Task: estimate the r2SCAN meta-GGA result for an iron atom occupying a nickel lattice site (FeNi) in Sr2NiCuSb2 in P-6m2, no. 187 (substituted fraction x = 1/4).
Answer: lattice parameter a 4.436 Å, cell parameter along the c axis 9.155 Å, average distance from the impurity site to the 3 nearest atoms 2.607 Å and ΔV/V (per-atom volumes) 0.972 %

Task: estimate the v2-sregTM result for HfNiAl in P-62m, no. 189.
Answer: D(E) averaged from about 0.2 eV below to about 0.2 eV above EF 0.403 states/eV per atom

Q: What does r2SCAN meta-GGA give for a cadmium atom occupying a bismuth lattice site (CdBi) (5-fold site) in HP-Bi2O3 in P31c, no. 159 (doped with 6.25% cadmium)?
A: The lattice parameter a is 7.803 Å, the cell parameter along the c axis is 6.064 Å and the ΔV/V (per-atom volumes) is -0.388 %.

Task: estimate the HSE06 hybrid DFT result for La2Au4Ga3Al in C222, no. 21.
Answer: D(E) averaged from about 0.4 eV below to about 0.4 eV above EF 0.405 states/eV per atom